DFT (PBEsol) predicts that rutile MnF2 (P42/mnm) (remark: doubtful) has a directionally averaged hole effective mass (harmonic mean) of 3.289 m₀. SCAN predicts that chalcopyrite MgSiP2 (I-42d) (+0.8% uniaxial strain along [001]) has a directionally averaged hole effective mass (harmonic mean) of 0.368 m₀, a ΔE vs. the undeformed cell of 0.180 meV/atom and a uniaxial stress σ (positive in tension) of 0.358 GPa. DFT (PBE) gives ordered PbS0.2Se0.8 (Immm) (ε = +3.6% along [001], all other strain components zero) a directionally averaged hole effective mass (harmonic mean) of 0.154 m₀, a ΔE vs. the undeformed cell of 9.117 meV/atom and a uniaxial stress σ (positive in tension) of 2.691 GPa. DFT (PBEsol) predicts that ScBa2NbO6 (P4/mmm) (under biaxial strain of +3% in the (001) plane) (remark: doubtful) has a directionally averaged hole effective mass (harmonic mean) of 1.579 m₀.